Computed values

zinc-blende CdS in F-43m, +3% biaxial strain in the (001) plane, other dimensions held by DFT (LDA) → E_strain 18.41 meV/atom, half-trace of the in-plane stress tensor (compression negative) 3.852 GPa
Ba3O9Sn2Ti in P4/mmm, +1.6% biaxial strain in the (100) plane, other dimensions held by DFT-PBEsol → E_strain 7.355 meV/atom, half-trace of the in-plane stress tensor (compression negative) 5.600 GPa